## periclase (MgO), Co_Mg, net spin 2 μB at charge +1 and 3 μB at charge 0, in a metastable form at charge +1
HISS + one-dimensional multiphonon theory with HSE06 coupling results
remark: a lower electronic state was found; from an extrapolated curve; other routes probably dominate; such values missed their lab check badly, and real capture can be far faster
hole trapping cross-section at 300 K, direct multiphonon mechanism, trap charge 0 before capture: 5e-19 cm²

## ZB GaAs, nearest-neighbor H_i–S_As pair, net spin 0 μB at charge +2 and 1 μB at charge +1, in a metastable form at charge +2
r²SCAN + one-dimensional multiphonon theory with HSE06 coupling results
remark: one charge is never the lowest (negative U); the pair isn't bound at some charges; the carrier changes its orbital on the way; depends on where the coupling is taken; such values missed their lab check badly, and real capture can be far faster
hole trapping cross-section at 300 K, direct multiphonon mechanism, trap charge +1 before capture: 6.9e-18 cm²

## zircon-type ZrSiO4, N_O, net spin 1 μB at charge +2 and 0 μB at charge +1, in a metastable form at charge +2
r²SCAN + one-dimensional multiphonon theory with HSE06 coupling results
remark: one charge is never the lowest (negative U); the same atoms are lower as another defect; the spin is unsure; from an extrapolated curve; such values missed their lab check badly, and real capture can be far faster
hole trapping cross-section at 300 K, direct multiphonon mechanism, trap charge +1 before capture: 5.1e-21 cm²

## wurtzite AlN [P63mc], Mo on Al's site, net spin 4 μB at charge -1 and 5 μB at charge -2
r²SCAN + one-dimensional multiphonon theory with HSE06 coupling results
remark: such values missed their lab check badly, and real capture can be far faster
electron capture cross-section σ_n at 300 K via direct multiphonon emission, defect charge q = -1 before capture: 1.9e-18 cm²

## 3C-SiC [F-43m], Fe_Si, net spin 4 μB at charge 0 and 5 μB at charge -1
HISS + one-dimensional multiphonon theory with HSE06 coupling results
remark: from an extrapolated curve; other routes probably dominate; such values missed their lab check badly, and real capture can be far faster
hole trapping cross-section at 300 K, direct multiphonon mechanism, trap charge -1 before capture: 8.8e-17 cm²

## α-quartz GeO2 [P3121], Mg on Ge's site, net spin 0 μB at charge 0 and 1 μB at charge -1, in a metastable form at charge -1
HSE06 + one-dimensional multiphonon theory results
remark: it has rearranged away from the named sites; one vibration describes it poorly; such values missed their lab check badly, and real capture can be far faster
electron capture cross-section σ_n at 300 K via direct multiphonon emission, defect charge q = 0 before capture: 5.5e-22 cm²
electron capture cross-section σ_n at 450 K via direct multiphonon emission, defect charge q = 0 before capture: 2.1e-19 cm²
electron capture coefficient C_n at 300 K by direct multiphonon capture, initial charge state 0: 9.9e-15 cm³/s
activation energy of the electron capture cross-section near 300 K, charge state 0: 0.46 eV

## baddeleyite-type HfO2, nearest-neighbor O_i–H_i pair, net spin 0 μB at charge +1 and 1 μB at charge 0, in a metastable form at charge 0
DD-r²SCAN + one-dimensional multiphonon theory with HSE06 coupling results
remark: a lower electronic state was found; one charge is never the lowest (negative U); from an extrapolated curve; other routes probably dominate; such values missed their lab check badly, and real capture can be far faster
electron capture cross-section σ_n at 300 K via direct multiphonon emission, defect charge q = +1 before capture: 2.7e-14 cm²

## HfSiO4 [I41/amd], Sc on Hf's site, net spin 2 μB at charge +1 and 1 μB at charge 0
HISS + one-dimensional multiphonon theory with HSE06 coupling results
remark: the same atoms are lower as another defect; a real capture probably passes through an excited state; such values missed their lab check badly, and real capture can be far faster
hole trapping cross-section at 300 K, direct multiphonon mechanism, trap charge 0 before capture: 3.6e-15 cm²

## wurtzite GaN, nearest-neighbor Sc_Ga–Be_Ga pair, net spin 1 μB at charge 0 and 0 μB at charge -1
DD-r²SCAN + one-dimensional multiphonon theory with HSE06 coupling results
remark: from an extrapolated curve; near or past the s-wave limit, so it only shows fast capture; such values missed their lab check badly, and real capture can be far faster
hole trapping cross-section at 300 K, direct multiphonon mechanism, trap charge -1 before capture: 3.5e-13 cm²

## rutile TiO2 [P42/mnm], Au on Ti's site, net spin 1 μB at charge 0 and 0 μB at charge -1, in a metastable form at charge 0 and -1
HSE06 + one-dimensional multiphonon theory results
remark: one charge is never the lowest (negative U); depends on the cell's size; the host also self-traps holes; a lower state was found; other routes probably dominate; depends on where the coupling is taken; such values missed their lab check badly, and real capture can be far faster
hole trapping cross-section at 300 K, direct multiphonon mechanism, trap charge -1 before capture: 1.6e-18 cm²
hole trapping cross-section at 150 K, direct multiphonon mechanism, trap charge -1 before capture: 1.9e-18 cm²
hole trapping cross-section at 450 K, direct multiphonon mechanism, trap charge -1 before capture: 1.5e-18 cm²
direct multiphonon hole capture coefficient at 300 K for the defect in charge state -1: 1.2e-11 cm³/s
activation energy of the hole capture cross section near 300 K for charge state -1: 0.00 eV

## C [Fd-3m], S on C's site next to interstitial H, net spin 0 μB at charge +1 and 1 μB at charge 0
HISS + one-dimensional multiphonon theory with HSE06 coupling results
remark: from an extrapolated curve; other routes probably dominate; such values missed their lab check badly, and real capture can be far faster
electron capture cross-section σ_n at 300 K via direct multiphonon emission, defect charge q = +1 before capture: 1.1e-18 cm²

## c-Si, nearest-neighbor Pt_Si–Al_Si pair, net spin 1 μB at charge 0 and 0 μB at charge -1
HSE06 + one-dimensional multiphonon theory results
remark: the spin is unsure; from an extrapolated curve; other routes probably dominate; such values missed their lab check badly, and real capture can be far faster
electron capture cross-section σ_n at 300 K via direct multiphonon emission, defect charge q = 0 before capture: 6.8e-18 cm²
electron capture cross-section σ_n at 150 K via direct multiphonon emission, defect charge q = 0 before capture: 2.1e-19 cm²
electron capture cross-section σ_n at 450 K via direct multiphonon emission, defect charge q = 0 before capture: 3e-17 cm²
electron capture coefficient C_n at 300 K by direct multiphonon capture, initial charge state 0: 1.4e-10 cm³/s
activation energy of the electron capture cross-section near 300 K, charge state 0: 0.11 eV

## bixbyite In2O3, N_i, net spin 2 μB at charge +1 and 1 μB at charge 0
r²SCAN + one-dimensional multiphonon theory with HSE06 coupling results
remark: the host also self-traps holes; such values missed their lab check badly, and real capture can be far faster
hole trapping cross-section at 300 K, direct multiphonon mechanism, trap charge 0 before capture: 2e-17 cm²

## zinc-blende AlAs [F-43m], V_As, net spin 0 μB at charge +1 and 1 μB at charge 0
HSE06 + one-dimensional multiphonon theory results
remark: one charge is never the lowest (negative U); the carrier changes its orbital on the way; from an extrapolated curve; other routes probably dominate; such values missed their lab check badly, and real capture can be far faster
electron capture cross-section σ_n at 300 K via direct multiphonon emission, defect charge q = +1 before capture: 1.3e-17 cm²
electron capture cross-section σ_n at 150 K via direct multiphonon emission, defect charge q = +1 before capture: 2.1e-17 cm²
electron capture cross-section σ_n at 450 K via direct multiphonon emission, defect charge q = +1 before capture: 9.1e-18 cm²
electron capture coefficient C_n at 300 K by direct multiphonon capture, initial charge state +1: 2.6e-10 cm³/s
activation energy of the electron capture cross-section near 300 K, charge state +1: -0.02 eV

## beta-Ga2O3 [C2/m], Br_O, on the O site with 3 Ga neighbours at a mean 1.91 Å, net spin 1 μB at charge +2 and 0 μB at charge +1
HSE06 + one-dimensional multiphonon theory results
remark: one charge is never the lowest (negative U); the host also self-traps holes; the repulsion is overstated; such values missed their lab check badly, and real capture can be far faster
hole trapping cross-section at 300 K, direct multiphonon mechanism, trap charge +1 before capture: 6.4e-22 cm²
hole trapping cross-section at 450 K, direct multiphonon mechanism, trap charge +1 before capture: 1.7e-20 cm²
direct multiphonon hole capture coefficient at 300 K for the defect in charge state +1: 3.9e-15 cm³/s
activation energy of the hole capture cross section near 300 K for charge state +1: 0.23 eV

## β-Si3N4, nearest-neighbor O_i–O_i pair, net spin 0 μB at charge 0 and 1 μB at charge -1, in a metastable form at charge 0
DD-r²SCAN + one-dimensional multiphonon theory with HSE06 coupling results
remark: from an extrapolated curve; such values missed their lab check badly, and real capture can be far faster
hole trapping cross-section at 300 K, direct multiphonon mechanism, trap charge -1 before capture: 1.3e-15 cm²